Calculations on the (10-10) surface of TiPo (P63/mmc) (9.7 Å film) with rev-vdW-DF2 yield a density of states within about 0.2 eV of the Fermi level of 1.281 states/eV per atom. Calculations on the point defect Nb_Mo in MoAl12 intermetallic (Im-3, cubic) (substitution level 1/4) with r2SCAN+SOC (remark: doubtful) yield a substitution energy of 0.55 eV. Calculations on the point defect Pb_Ge (next to 6 Pd and 3 Sc) in scandium palladium germanide (ScPdGe) (P31m, trigonal) (substitution level 1/9) with OFR2 (remark: doubtful: it includes the strain energy of another functional's geometry) yield a substitution energy of 1.20 eV. With r²SCAN, we obtain for a (11-20) slab of strontium titanium antimonide (SrTiSb2) (R-3m, rhombohedral) (thickness t = 4.1 Å) an ionization energy of 4.29 eV.